rhombohedral PbGe2C in R3m, biaxially strained by -0.8% in the (11-20) plane
functional: DFT (LDA)
density of states N(E) averaged over approximately EF ± 0.2 eV: 0.050 states/eV per atom
energy difference ΔE with respect to the unstrained lattice: 1.525 meV/atom
average of the two in-plane principal stresses (tension taken as positive): -1.628 GPa